Calculated properties

| Crystal | Case | Theory | Remark | Result |
|---|---|---|---|---|
| amorphous In2O3 | In atom (bonded to 5 O; to 6 O without the defect; 3.22 Å from the defect) at interstitial H (charge -1; as H on metal; nearest metals In at 1.8 Å, In at 2.3 Å, In at 2.5 Å, In at 2.5 Å and In at 3.2 Å) | HSE06 on r²SCAN geometries | such values missed their lab check, which had only other elements; a learned potential made the glass; usually not the lowest form at this charge | ¹¹⁵In quadrupole coupling C_Q (eQV_zz/h) 202 MHz |
| amorphous InGaZnO4 (cooled at 270 K/ps) | In atom (bonded to 5 O; 3.55 Å from the defect) at an O vacancy holding two H (charge +2; as one H on metal and a hydroxyl; the missing O was bonded to 1 In, 1 Ga and 2 Zn; nearest metals Ga at 1.8 Å, In at 2.1 Å, Zn at 2.4 Å, Zn at 2.5 Å and In at 3.5 Å) | DFT-r2SCAN | such values missed their lab check, which had only other elements; a learned potential made the glass | ¹¹⁵In quadrupole coupling C_Q (eQV_zz/h) 126 MHz; EFG tensor asymmetry 0.66 |
| amorphous In-Ga-Zn-O (In:Ga:Zn = 10:1:1) | In atom (bonded to 5 O at 2.07 to 2.18 Å), defect-free, quenched sample 2 | r²SCAN with semicore states | such values missed their lab check, which had only other elements; a learned potential made the glass | ¹¹⁵In quadrupole coupling C_Q (eQV_zz/h) 144 MHz |
| amorphous In-Ga-Zn oxide (In:Ga:Zn = 3:1:2) | In atom (bonded to 6 O; 2.75 Å from the defect) at interstitial H (charge +1; as a hydroxyl; nearest metals In at 2.4 Å, In at 2.6 Å, In at 2.8 Å, In at 2.9 Å and In at 3.4 Å) | HSE06 on r²SCAN geometries | such values missed their lab check, which had only other elements; a learned potential made the glass | ¹¹⁵In quadrupole coupling C_Q (eQV_zz/h) -305 MHz |
| amorphous InGaO_x (In/Ga = 1/1) | In atom (bonded to 6 O; 3.73 Å from the defect) at an O vacancy holding one H (charge -1; as H on metal; the missing O was bonded to 2 In and 1 Ga; nearest metals In at 1.8 Å, In at 2.1 Å, Ga at 2.1 Å, In at 3.7 Å and Ga at 3.7 Å) | LAK on r²SCAN geometries | such values missed their lab check, which had only other elements; a learned potential made the glass; metals trap two of the electrons, and in HSE06 such forms are almost never as stable as charge +1 | ¹¹⁵In quadrupole coupling C_Q (eQV_zz/h) 253 MHz |
| amorphous InGaO_x (In/Ga = 3/1) | In atom (bonded to 5 O at 2.06 to 2.33 Å), defect-free, quenched sample 4 | r²SCAN with semicore states | such values missed their lab check, which had only other elements; a learned potential made the glass | ¹¹⁵In quadrupole coupling C_Q (eQV_zz/h) 438 MHz |
| amorphous InZnO_x (In/Zn = 1/1) | In atom (bonded to 6 O at 2.05 to 2.60 Å), defect-free, quenched sample 1 | r²SCAN with semicore states | such values missed their lab check, which had only other elements; a learned potential made the glass; the sign means little, as η is near 1 | ¹¹⁵In quadrupole coupling C_Q (eQV_zz/h) 334 MHz |
| amorphous In-Ga-Zn-O (In:Ga:Zn = 4:2:3) | In atom (with a share of the trapped electrons; neighbours O at 2.08, 2.11 and 2.13 Å; nearest metal Zn at 2.63 Å; 3.43 Å from the defect) at interstitial H (charge -1; as a hydroxyl; nearest metals Zn at 2.3 Å, Zn at 2.3 Å, Zn at 2.5 Å, In at 2.7 Å and In at 3.1 Å) | HSE06 on r²SCAN geometries | such values missed their lab check, which had only other elements; a learned potential made the glass; it may ionize in a larger cell; metals trap two of the electrons, and in HSE06 such forms are almost never as stable as charge +1 | ¹¹⁵In quadrupole coupling C_Q (eQV_zz/h) 179 MHz; EFG tensor asymmetry 0.79 |
| amorphous In-Zn oxide (In:Zn = 5:1) | In atom (bonded to 4 O and 1 H; to 4 O without the defect; 1.92 Å from the defect) at interstitial H (charge -1; as H on metal; nearest metals In at 1.9 Å, In at 1.9 Å, Zn at 2.8 Å, Zn at 2.9 Å and In at 3.1 Å) | LAK on r²SCAN geometries | such values missed their lab check, which had only other elements; a learned potential made the glass; usually not the lowest form at this charge; includes a lasting rearrangement of the glass | ¹¹⁵In quadrupole coupling C_Q (eQV_zz/h) 238 MHz |
| amorphous In-Ga-Zn-O (In:Ga:Zn = 4:1:1) | In atom (bonded to 5 O and 1 H; to 5 O without the defect; 1.99 Å from the defect) at an O vacancy holding one H (charge -1; as H on metal; the missing O was bonded to 2 In and 1 Ga; nearest metals In at 1.7 Å, In at 1.8 Å, In at 2.1 Å, In at 3.0 Å and In at 3.6 Å) | HSE06 on r²SCAN geometries | such values missed their lab check, which had only other elements; a learned potential made the glass; it may ionize in a larger cell; metals trap two of the electrons, and in HSE06 such forms are almost never as stable as charge +1 | ¹¹⁵In quadrupole coupling C_Q (eQV_zz/h) -148 MHz |